| Compound | System | Functional | Remark | Result |
|---|---|---|---|---|
| atomic nitrogen on Ru(0001) precovered with a monolayer of H at fcc hollow sites | areal density of adsorbates: 0.99 nm⁻² | r2SCAN+rVV10 | at best metastable, as a reacted form is lower in r2SCAN+rVV10; a bond of the surface opens | shortest N_ads–Ru_surf bond distance 1.95 Å |
| HNEt2 adsorbed on bare RuAl(110) | coverage 1.00 × 10¹⁴ cm⁻², molecular state | r2SCAN+rVV10 | - | shortest N_ads–Ru_surf bond distance 2.31 Å; shortest H_ads–Ru_surf bond distance 2.01 Å; maximum adsorption-induced C–N bond length change 0.034 Å; maximum adsorption-induced C–H bond length change 0.025 Å |